crystal; case; theory; remark; calculated change in Eg on adding as many electrons to the undoped host in jellium [eV]; optical bandgap increase of the undoped host with as many excess electrons in a homogeneous neutralizing background [eV]; electron optical effective mass (undoped host, same electron concentration, jellium background) [m_e]; bare plasma energy of the jellium-doped host at the same electron density [eV]
rutile GeO2 (P42/mnm) with Cl on 3.12% of the O sites (2.2×10²¹ cm⁻³); periodic array of neutral dopants, at the undoped r2SCAN lattice, no spin-orbit coupling; TASK on r2SCAN geometries; the same calculation in HSE06 missed its lab check; -0.020; 1.791; 0.559; 2.35